Compound; Space group; Theory; Remark; Formation energy [eV atom⁻¹]
LaTaO4; P21/c; MS2; doubtful: it includes the strain energy of another functional's geometry; -3.3
Mg2Zn3Te5; R3m; LAK; doubtful: it includes the strain energy of another functional's geometry; -0.7
In2TeSe; R3m; PBE+D3; -; -0.4
Ga4AlP2As3; R3m; PET-OMat-S (machine-learned potential); -; -0.4
WRu2Co3; P3m1; DFT-PBE; doubtful: it includes the strain energy of another functional's geometry; 0.2
HoDy4V2B6; R-3m; DFT-PBE; -; -0.4
InGa2YN4; P-42m; DFT-PBE; -; -0.5
Ba2YTi3O8; P4/mmm; DFT-PBE; -; -3.0
Hf3ZrO8; I-42m; TPSS; doubtful: it includes the strain energy of another functional's geometry; -3.6
Ni4CdGe; P-6m2; LAK; doubtful: it includes the strain energy of another functional's geometry; 0.2
HfMo3S8; P-6m2; PBE+D3(BJ); -; -1.1
NbTi3Si4; Pmmm; DFT-PBE; -; -0.5
Ni2PdSn; Fm-3m; DFT-r2SCAN; -; -0.2
CuCoAl2; Fm-3m; PET-OMat-S (machine-learned potential); -; -0.4
TiSiO4; F-43m; DFT-PBE; -; -2.9
MnFe7; P2/m; DFT (LDA); doubtful: it includes the strain energy of another functional's geometry; 0.1